First-principles data

Task: estimate the RPBE//rev-vdW-DF2 result for the reaction cyclo[C(C(CH)(CH3))CHCHC(CH2)CHCH]* → cyclo[C(C(C)(CH3))CHCHC(CH2)CHCH]* + H* on Ru(0001).
Answer: activation barrier from the adsorbed reactant 0.23 eV

Task: estimate the r²SCAN result for an In atom (bonded to 5 O; 3.59 Å from the defect) at interstitial H (charge -1; as a hydroxyl; nearest metals Zn at 2.4 Å, Zn at 2.5 Å, Zn at 2.7 Å, In at 3.2 Å and Ga at 3.3 Å) in a-InGaZnO$_4$ (low density, 5.53 g/cc) (remark: not checked against measurements; a learned potential made the glass; it may ionize in a larger cell; metals trap two of the electrons, and in HSE06 such forms are almost never as stable as charge +1; includes a lasting rearrangement of the glass; without the cell's charged background, about 0.2 eV higher per unit of positive charge; with the core hole its sign may differ).
Answer: initial-state In 1s binding-energy shift (relative to its element's mean in the defect-free film) 0.18 eV and initial-state In 1s binding-energy shift (relative to the same atom without the defect) -0.03 eV

Task: estimate the r2SCAN on r2SCAN+rVV10 geometries result for a Cl atom (bonded to Al of the surface) of reacted Cl2 (split into Cl (on O) and Cl (on Al)) on clean (0001) face of Al$_2$O$_3$ in the alpha phase (adsorbate coverage of 0.73 per nm²) (remark: other products may be lower).
Answer: Bader charge of Cl (ground state) -0.84 e, Bader charge of Cl (with the core hole, counting its charge) 0.03 e and adsorbate's gain of Bader electrons with the core hole (which overstates the charge transfer) 0.15

Task: estimate the LAK on r2SCAN geometries result for an H atom (neighbours Zn at 1.68 Å (which has 3 O); nearest O at 2.55 and 2.87 Å) with the most spin in its sphere at interstitial H (charge 0; as H on metal; nearest metals Zn at 1.7 Å, Zn at 2.8 Å, Ga at 3.2 Å, Ga at 3.3 Å and Ga at 3.4 Å) in non-crystalline Ga-Zn oxide of metal composition Ga:Zn = 2:1 (remark: a learned potential made the glass; this form is never the stable one in HSE06).
Answer: isotropic ¹H hyperfine coupling 953 MHz, principal ¹H hyperfine value (smallest in size) 951 MHz, principal ¹H hyperfine value (middle in size) 954 MHz and principal ¹H hyperfine value (largest in size) 955 MHz